DFT results

Calculations on the step in which adsorbed CH2CCHC(CH2)O and adsorbed O react to give adsorbed CH2C(O)CHCCH and adsorbed OH on Mo(110) with harmonic transition-state theory on rev-vdW-DF2 (remark: this method missed its lab check on barriers; a lower minimum lies just before the saddle) yield a log10 of the forward rate constant in site⁻¹ s⁻¹ at 200 °C and unit coverages of 1.6, a log10 of the forward rate constant in site⁻¹ s⁻¹ at 300 °C and unit coverages of 3.6 and a log10 of the forward rate constant in site⁻¹ s⁻¹ at 400 °C and unit coverages of 5.0.
Calculations on surface decomposition of SiCl2I2* to SiClI2* + Cl* on the Si termination of TiSi2(111) in the C54 phase with harmonic transition-state theory on optB88-vdW//rev-vdW-DF2 (remark: the same calculation in rev-vdW-DF2 missed its lab check on barriers) yield a log₁₀ of the forward rate constant kf (s⁻¹) at 200 °C of 5.2, a log₁₀ of the forward rate constant kf (s⁻¹) at 300 °C of 6.5, a log₁₀ of the forward rate constant kf (s⁻¹) at 400 °C of 7.4, a 300 °C reverse rate constant per site at unit coverages, log10(k/s⁻¹) of -1.3 and a log10 of the reactive sticking coefficient at 300 °C of -5.1.
Calculations on the reaction Ni(Cp)* + H* → Ni* + CpH* on Al/Ni-terminated NiAl(110) with harmonic transition-state theory on optB88-vdW//rev-vdW-DF2 (remark: the same calculation in rev-vdW-DF2 missed its lab check on barriers; the saddle is only one stage's, and another may be higher; DFT didn't follow the whole path) yield a log10 of the forward rate constant in site⁻¹ s⁻¹ at 200 °C and unit coverages of -15.4, a log10 of the forward rate constant in site⁻¹ s⁻¹ at 300 °C and unit coverages of -10.6, a log10 of the forward rate constant in site⁻¹ s⁻¹ at 400 °C and unit coverages of -7.2 and a 300 °C reverse rate constant per site at unit coverages, log10(k/s⁻¹) of 5.8.
With harmonic transition-state theory on optB88-vdW//rev-vdW-DF2, we obtain for the formation of Cl* and H* from HCl* on Si-terminated tetragonal MoSi2(112) precovered with 9.7 × 10¹⁴ N atoms/cm² (periodic surface cell of 1.24 square nanometres) (remark: the same calculation in rev-vdW-DF2 missed its lab check on clean surfaces' barriers; the surface itself rearranges; an adsorbed state may be short-lived; only a state on top of the layer, and a chemisorbed one may have been missed; the layer has a lower arrangement that the search missed; the barrier may be too high, as the path starts above the reactants' lowest state; may include a further rebuilding of the surface) a log₁₀ of the forward rate constant kf (s⁻¹) at 200 °C of 8.2, a log₁₀ of the forward rate constant kf (s⁻¹) at 300 °C of 9.1 and a log₁₀ of the forward rate constant kf (s⁻¹) at 400 °C of 9.7.
Calculations on the elementary step CoH(PF3)* + * → CoH* + PF3* on Co(0001) with harmonic transition-state theory on rev-vdW-DF2 (remark: this method missed its lab check on barriers; a ligand is bound by another atom than usual) yield a log₁₀ of the forward rate constant kf (s⁻¹) at 200 °C of 7.6, a log₁₀ of the forward rate constant kf (s⁻¹) at 300 °C of 8.5 and a log₁₀ of the forward rate constant kf (s⁻¹) at 400 °C of 9.2.
With harmonic transition-state theory on optB88-vdW//rev-vdW-DF2, we obtain for CH2NH2* → CHNH2* + H* on Ir(111) (remark: the same calculation in rev-vdW-DF2 missed its lab check on barriers) a log₁₀ of the forward rate constant kf (s⁻¹) at 200 °C of 7.3, a log₁₀ of the forward rate constant kf (s⁻¹) at 300 °C of 8.3, a log₁₀ of the forward rate constant kf (s⁻¹) at 400 °C of 9.0 and a 300 °C reverse rate constant per site at unit coverages, log10(k/s⁻¹) of 6.8.
Calculations on CH2C* → CHC* + H* on Ni/Si-terminated NiSi(111) with harmonic transition-state theory on RPBE//rev-vdW-DF2 yield a log₁₀ of the forward rate constant kf (s⁻¹) at 200 °C of -2.3, a log₁₀ of the forward rate constant kf (s⁻¹) at 300 °C of 0.5, a log₁₀ of the forward rate constant kf (s⁻¹) at 400 °C of 2.4 and a 300 °C reverse rate constant per site at unit coverages, log10(k/s⁻¹) of 4.1.
With harmonic transition-state theory on r2SCAN+rVV10//rev-vdW-DF2, we obtain for the reaction Si(CH3)3* → Si(CH3)2* + CH3* on Cu(111) (remark: the same calculation in rev-vdW-DF2 missed its lab check on barriers; only an estimate, as no saddle converged) a log₁₀ of the forward rate constant kf (s⁻¹) at 200 °C of 1.7, a log₁₀ of the forward rate constant kf (s⁻¹) at 300 °C of 3.7, a log₁₀ of the forward rate constant kf (s⁻¹) at 400 °C of 5.0 and a 300 °C reverse rate constant per site at unit coverages, log10(k/s⁻¹) of 8.7.
Calculations on the reaction Ta(NH2)F2* + H* → Ta(NH2)F* + HF* on N-terminated ε-TaN(10-11) with harmonic transition-state theory on rev-vdW-DF2 (remark: this method missed its lab check on barriers; freeing the products takes more than this barrier; a reactant or product has no intact minimum) yield a log10 of the forward rate constant in site⁻¹ s⁻¹ at 200 °C and unit coverages of -15.6, a log10 of the forward rate constant in site⁻¹ s⁻¹ at 300 °C and unit coverages of -10.5 and a log10 of the forward rate constant in site⁻¹ s⁻¹ at 400 °C and unit coverages of -6.9.
Calculations on the elementary step ScHI2* + H* → ScI2* + H2* on Al/Sc-terminated Al3Sc(111) with harmonic transition-state theory on rev-vdW-DF2 (remark: this method missed its lab check on barriers; the saddle is only one stage's, and another may be higher; DFT didn't follow the whole path) yield a log10 of the forward rate constant in site⁻¹ s⁻¹ at 200 °C and unit coverages of 5.1, a log10 of the forward rate constant in site⁻¹ s⁻¹ at 300 °C and unit coverages of 6.5, a log10 of the forward rate constant in site⁻¹ s⁻¹ at 400 °C and unit coverages of 7.5 and a 300 °C reverse rate constant per site at unit coverages, log10(k/s⁻¹) of 10.7.
With harmonic transition-state theory on RPBE//rev-vdW-DF2, we obtain for the elementary step CCN* → CN* + C* on the Si termination of MnP-type RhSi(011) in the b < a < c cell setting a log₁₀ of the forward rate constant kf (s⁻¹) at 200 °C of -7.1, a log₁₀ of the forward rate constant kf (s⁻¹) at 300 °C of -3.6, a log₁₀ of the forward rate constant kf (s⁻¹) at 400 °C of -1.2 and a 300 °C reverse rate constant per site at unit coverages, log10(k/s⁻¹) of -2.6.
Calculations on the transfer of one CH3CH(CH2)CH3 group from adsorbed Al(CH3CH(CH2)CH3)2Br to the Al-terminated γ-TiAl(110) surface (leaving adsorbed Al(CH3CH(CH2)CH3)Br) with harmonic transition-state theory on rev-vdW-DF2 (remark: this method missed its lab check on barriers) yield a log₁₀ of the forward rate constant kf (s⁻¹) at 200 °C of 12.1, a log₁₀ of the forward rate constant kf (s⁻¹) at 300 °C of 12.3, a log₁₀ of the forward rate constant kf (s⁻¹) at 400 °C of 12.4, a 300 °C reverse rate constant per site at unit coverages, log10(k/s⁻¹) of 10.1 and a log10 of the reactive sticking coefficient at 300 °C of 0.0.